{"compound": "monoclinic LaYTa2O8", "space_group": "P2", "system": "+1% [010] uniaxial strain", "method": "DFT-PBE", "longest center-to-vertex distance in the La coordination polyhedron [angstrom]": 2.714}
{"compound": "orthorhombic lanthanum dititanate", "space_group": "Cmc2_1", "system": "-1.5% equibiaxial strain in (010)", "method": "DFT-PBEsol", "longest center-to-vertex distance in the La coordination polyhedron [angstrom]": 3.029, "perpendicular strain ε⊥ along the (010) normal [%]": 1.195}
{"compound": "La3NbO7", "space_group": "Cmcm", "system": "-4.5% uniaxial strain along [100]", "method": "DFT-PBE", "longest center-to-vertex distance in the La coordination polyhedron [angstrom]": 2.724, "average lateral strain [%]": 1.781}
{"compound": "monoclinic Ba2LaNbO6", "space_group": "C2/m", "system": "-1% equibiaxial strain in (100)", "method": "DFT-PBEsol", "longest center-to-vertex distance in the La coordination polyhedron [angstrom]": 2.394, "perpendicular strain ε⊥ along the (100) normal [%]": 0.732}
{"compound": "orthorhombic LaMnCo", "space_group": "Imma", "system": "-3% equibiaxial strain in (001)", "method": "DFT-PBE", "longest center-to-vertex distance in the La coordination polyhedron [angstrom]": 3.261, "perpendicular strain ε⊥ along the (001) normal [%]": 3.908}
{"compound": "orthorhombic LaBCO", "space_group": "Pmmm", "system": "+2% equibiaxial strain in (001)", "method": "DFT-r2SCAN", "longest center-to-vertex distance in the La coordination polyhedron [angstrom]": 2.537, "perpendicular strain ε⊥ along the (001) normal [%]": -1.542}
{"compound": "orthorhombic LaYTe6", "space_group": "Amm2", "method": "PBE+D3(BJ)", "longest center-to-vertex distance in the La coordination polyhedron [angstrom]": 3.373}
{"compound": "orthorhombic LaCo5", "space_group": "Cccm", "system": "-1.2% [010] uniaxial strain", "method": "DFT (LDA)", "longest center-to-vertex distance in the La coordination polyhedron [angstrom]": 3.166, "average lateral strain [%]": 0.472}
{"compound": "La2Pd2ZnSn", "space_group": "Pc", "system": "+2.4% biaxial strain in the (100) plane", "method": "DFT-PBEsol", "longest center-to-vertex distance in the La coordination polyhedron [angstrom]": 3.927, "perpendicular strain ε⊥ along the (100) normal [%]": -4.468}
{"compound": "orthorhombic lanthanum scandium oxide", "space_group": "Pnma", "system": "+1.5% [001] uniaxial strain", "method": "DFT-PBEsol", "longest center-to-vertex distance in the La coordination polyhedron [angstrom]": 2.883, "average lateral strain [%]": -0.485}
{"compound": "monoclinic lanthanum pentaphosphide", "space_group": "P2_1/m", "system": "+0.75% equibiaxial strain in (001)", "method": "DFT-PBEsol", "remark": "doubtful: this method may have relaxed the cell to another structure than the given one", "longest center-to-vertex distance in the La coordination polyhedron [angstrom]": 3.295, "perpendicular strain ε⊥ along the (001) normal [%]": -0.318}
{"compound": "orthorhombic LaYAl2O6", "space_group": "Imm2", "method": "DFT-PBEsol", "longest center-to-vertex distance in the La coordination polyhedron [angstrom]": 2.978}
{"compound": "La2Ni2Ga3Al", "space_group": "Amm2", "method": "DFT-PBEsol", "longest center-to-vertex distance in the La coordination polyhedron [angstrom]": 3.400}
{"compound": "LaYTaNbO8", "space_group": "P2", "system": "+0.75% biaxial strain in the (001) plane", "method": "DFT-PBEsol", "longest center-to-vertex distance in the La coordination polyhedron [angstrom]": 2.597, "perpendicular strain ε⊥ along the (001) normal [%]": -0.568}
{"compound": "monoclinic La4Y2O9", "space_group": "C2/m", "system": "at 10 GPa", "method": "DFT-PBEsol", "longest center-to-vertex distance in the La coordination polyhedron [angstrom]": 2.717, "volume strain εV [%]": -6.829}
{"compound": "orthorhombic LaBi2", "space_group": "Cmce", "system": "-1% equibiaxial strain in (010)", "method": "DFT-PBEsol", "longest center-to-vertex distance in the La coordination polyhedron [angstrom]": 3.508, "perpendicular strain ε⊥ along the (010) normal [%]": 0.516}